First-principles data

Within r²SCAN with HSE06 band edges, a film of PtGe on SiGe(110) is found to have an electron injection barrier of 1.08 eV and a hole injection barrier of -0.0454 eV. Within r²SCAN+rVV10 with HSE06 band edges, Pm-3n Mo3Ga(110) on Pbcn AlTaO4(010) (remark: this method failed a lab check: a barrier's change between two metals on one substrate) is found to have an electron injection barrier of 0.691 eV and a hole injection barrier of 4.29 eV. the Re(0001)/baddeleyite-structured ZrO2(001) interface was studied in r²SCAN+rVV10 with HSE06 band edges, where its electron injection barrier equals 1.47 eV. orthorhombic SrSnO3(010) covered by cubic ThN(100) was studied in r²SCAN+rVV10 with HSE06 band edges (remark: this method failed a lab check: a barrier's change between two metals on one substrate), where its electron injection barrier equals -0.500 eV and its hole injection barrier equals 4.07 eV. Within r²SCAN with HSE06 band edges, a film of Ag on InAlP2(110) (remark: this method failed a lab check: a barrier's change between two contacts on one III–V crystal; this method failed a lab check: a barrier's change between two nitrides or other such compounds on Si or Ge) is found to have an electron injection barrier of 1.41 eV and a hole injection barrier of 0.826 eV. Within r²SCAN with HSE06 band edges, a film of Lu on CdS(000-1) (remark: this method failed a lab check: a barrier's change between two contacts on one III–V crystal; this method failed a lab check: a barrier's change between two nitrides or other such compounds on Si or Ge) is found to have an electron injection barrier of -0.817 eV and a hole injection barrier of 2.98 eV. a film of CaGe on Si(111) was studied in r²SCAN with HSE06 band edges, where its electron injection barrier equals 0.648 eV and its hole injection barrier equals 0.471 eV. Within r²SCAN+rVV10 with HSE06 band edges, tetragonal AgAlSe2(101) covered by fcc Au(100), fit 4 (remark: this method failed a lab check: a barrier's change between two metals on one substrate) is found to have an electron injection barrier of 1.08 eV and a hole injection barrier of 1.23 eV.